DFT results

At the HSE06 level, ErSe2Tl in R-3m (remark: doubtful) shows a computed E_g of 1.4 eV. At the SCAN level, a (001) slab of O2Zr (thickness t ≈ 8 Å) shows a CBM depth below vacuum of 3.2 eV. According to SevenNet-l3i5 (machine-learned potential), a (010)-oriented surface of AuLaSSrTe2 in Cmcm (t_film = 21.6 Å) has a surface energy σ of 0.4 J m⁻². According to HSE06, Ga replacing Sn in Ca2O4Sn in Pbam (substitution level 1/8) has a computed largest energy gap near the Fermi level of 3.955 eV, a computed energy gap between occupied and unoccupied states of 0.500 eV, a net spin magnetisation per cell of 1 Bohr magnetons and a largest on-site spin moment of 0.251 Bohr magnetons. When undoped Ca2O4Sn (Pbam) is measured, the band gap is 5.05 eV.